First-principles data

formula; space group; case; functional; remark; result
C15 TaV2; -; -; DFT-LDA; -; electronic DOS in a window of about ±0.2 eV centered on the Fermi energy 1.483 states/eV per atom
cubic W; Im-3m; -; r2SCAN meta-GGA; -; "electronic DOS in a window of about ±0.2 eV centered on the Fermi energy 0.399 states/eV per atom; mean Fermi speed 8.564 10⁵ m/s; total energy with respect to the Pm-3n structure -112.0 meV/atom"
IrRh2Fe3Pd2; Fmmm; -; DFT (PBEsol); -; "electronic DOS in a window of about ±0.2 eV centered on the Fermi energy 0.853 states/eV per atom; spin polarization near E_F 3.17 %; largest atomic spin magnetic moment 2.975 μB"
Ca2In; I4/mmm; -; optB88-vdW; doubtful; electronic DOS in a window of about ±0.2 eV centered on the Fermi energy 0.708 states/eV per atom
AgNaZn3O4; Cm; -; DFT (PBEsol); -; electronic DOS in a window of about ±0.2 eV centered on the Fermi energy 0.064 states/eV per atom
tetragonal intermetallic Ni3ZnAl2; P4/mmm; -; LAK; -; electronic DOS in a window of about ±0.2 eV centered on the Fermi energy 0.470 states/eV per atom
tetragonal intermetallic TaPd6Al; P4/mmm; -1% [001] uniaxial strain; r2SCAN meta-GGA; -; "electronic DOS in a window of about ±0.2 eV centered on the Fermi energy 0.145 states/eV per atom; strain energy 0.818 meV/atom; axial stress under uniaxial loading (tensile positive) -1.690 GPa"
Tl2AsBi; I-42d; on the lattice of In2AsBi; r2SCAN+rVV10; -; electronic DOS in a window of about ±0.2 eV centered on the Fermi energy 0.104 states/eV per atom